Simulation summary

[r²SCAN] BaPbNb2O6 (P4/mmm), neutral O vacancy (site 2 of 2), 30-atom cell, from the pure elements: formation energy = 5.18 eV
[r²SCAN] ordered Zn0.5Cd0.5O (P4/mmm, #123) (remark: doubtful): density of states within about 0.4 eV of the Fermi level = 0.024 states/eV per atom
[PET-OMAD-S (machine-learned potential)] WTiS4 (Imma): elastic Debye temperature = 329.1 K
[GGA-PBE] HfN3TiZr(010) slab (Imm2, #44), d_slab = 8.9 Å: density of states within about 0.2 eV of the Fermi level = 0.444 states/eV per atom